Computed values

Q: What does PET-OMAD-S (machine-learned potential) give for Sn3Si5GeC3 (Cm) (-1.5% biaxial strain in the (001) plane)?
A: The volume is 17.6 Å³/atom.

Q: What does PET-OMAD-S (machine-learned potential) give for YRh2Sn (I4/mmm) (remark: without LO-TO splitting)?
A: The highest zone-center phonon frequency is 209 cm-1.